Calculated properties

At the HSE06 level, AgNi5 [Cmmm] (remark: doubtful: the cell isn't fully relaxed) shows an average DOS within approximately ±0.4 eV of the Fermi level of 0.283 states/eV per atom, a spin polarization near the Fermi level of -23.51 % and a highest spin moment of any atom of 1.051 μ_B.